Formula	Method	Remark	Thermochemical threshold Eth(0 K) [eV]
the gas-phase dissociative ionization e⁻ + XeF → Xe⁺ + F + 2 e⁻	CCSD(T)//ωB97X-D3(BJ)	not checked against measurements	12.07